orthorhombic O3 Pt1 Sr1 [Cmcm] / PET-OMAD-S (machine-learned potential) (remark: without LO-TO splitting) / maximum zone-center phonon frequency (no LO-TO splitting) 621 cm^-1
tetragonal Ca1 Lu1 S2 [P4/mmm] / HSE06 hybrid DFT / average DOS within approximately ±0.2 eV of the Fermi level 0.210 states/eV per atom / mean magnitude of the group velocity on the Fermi surface 10.65 10⁵ m/s
CaY2TiO6 [R3] / evGW@r2SCAN / calculated Eg (direct) 7.090 eV
Nb2Ni4Al3Ge3 [I4/mmm], at 10 GPa / optB88-vdW / average DOS within approximately ±0.4 eV of the Fermi level 0.339 states/eV per atom